DFT results

According to PET-OMat-S+D3(BJ) (machine-learned potential), RbCuTiN2 (P-4m2) (+1.6% biaxial strain in the (110) plane, other dimensions held) has an E_strained − E_unstrained of 5.070 meV/atom and an average of the two in-plane principal stresses (tension taken as positive) of 2.963 GPa.